formula	system	method	remark	result
surface step AlH₂* + CuCl* → AlH₂Cl* + Cu* on the Al/Cu-terminated (001) surface of η2-CuAl, indexed with b < c < a	-	rev-vdW-DF2	the saddle is only one stage's, and another may be higher; DFT didn't follow the whole path	dTS(Cu-Cl), breaking bond 2.29 Å; aluminum-chlorine distance in the activated complex (bond being formed) 2.48 Å; rigid-slab imaginary frequency at the first-order saddle point, given as a positive number 51 1/cm; q_Bader(ads) at the TS -1.04 e; zero-point energy correction to the forward activation energy 0.00 eV
AlH₃(N(CH₃)₃) on Ru(0001) with 9.8 O nm⁻² preadsorbed	1.02 nm² surface supercell	rev-vdW-DF2	this method missed its lab check on clean surfaces; it may split as it lands	E_ads (negative if bound) -3.64 eV; ΔE_ads relative to the clean surface (positive = weaker adsorption) 0.52 eV
bare Ta(110) slab	C atom (in C2H4; bonded to 3 H and C) of reacted GaEt3 (split into C2H5Ga (on Ta), C2H5 (on Ta), C2H4 (on Ta) and H (on Ta)), adsorbate coverage of 0.81 per nm²	PBEsol ΔSCF on r²SCAN+rVV10 geometries	its lab check passed, but had no case like this; other products may be lower	C 1s BE (vs. EF, one-point calibration to experiment) 285.02 eV
bare TiO₂(110) in the rutile structure	ordered monolayer of the thiol C12H23F3S (R-SH → RS* + H*, R = 12,12,12-trifluorododecyl, H* on a surface anion), surface density 2.61 molecules per nm², 1 in each cell	rev-vdW-DF2	sensitive to the slab's thickness	number of gauche torsions along the tails, Ng 0 per cell; average number of bonds to the surface 1 per molecule; adsorbate–substrate bond distance r(S–Ti) 2.41 Å
TS2, oxidation of Ga-P by the HO₂⁻ ion in water, cluster Ga(OH)₂(H₂O)-PH₂ (model of GaP)	3 further explicit waters, etchant at 1 mol/L, multistep oxidation; at this point: Ga-P breaks and 2 H transfers	B3LYP-D4/C-PCM	-	gallium–phosphorus separation along the bond to the leaving group 2.645 Å; abs(ν_imag) 1159 1/cm
clean NiSi(010) (Pnma setting, b the shortest axis)	Co atom (bonded to H and 6 C, and to 2 Si of the surface) of intact adsorbed CoCp2, adsorbate coverage of 0.89 per nm²	r²SCAN ΔSCF on r²SCAN+rVV10 geometries	its lab check passed, but had no case like this; the thin slab distorts; the surface is metastable, as it has a lower form; partly dissociated, with a bond stretched by over 18%; its calibration, in a metal, may not carry over; a bond of the surface opens; less sure for a transition metal in a compound	Co 2p3/2 BE (vs. EF, one-point calibration to experiment) 778.68 eV
HN(CH₃)₂(a) → N(CH₃)₂(a) + H(a) on CoSi₂(110)-Co/Si	-	RPBE//rev-vdW-DF2	-	ETS − EIS, with the adsorbed reactant as initial state 1.25 eV; transition-state energy relative to the gas-phase reactant 0.74 eV
aqueous [ScCl(H2O)5]²⁺	octahedral, singlet	ωB97M-V/SMD//B3LYP-D4 with 12 explicit outer waters	-	net intrinsic atomic orbital charge of the outer-sphere water molecules 0.76 e